First-principles data

Compound; Symmetry; expt.; Functional; Bulk modulus K [GPa]
infinite-layer BaFeO2; -; -; DFT-r2SCAN; 109
GaNb2O5; No. 11; -; DFT-r2SCAN; 53
PbHfO3; No. 62; PbHfO3 (orthorhombic perovskite, Pbam): bulk modulus 142 GPa; DFT-r2SCAN; 170
Sr3MgAu5; No. 59; -; DFT-r2SCAN; 55
TaW2N3; P3121; -; DFT-r2SCAN; 337
MgNiSiO4; No. 91; -; r2SCAN+U; 207
RhB; P-6m2; -; DFT-r2SCAN; 284
Gd5Rh11; No. 216; -; DFT-r2SCAN; 159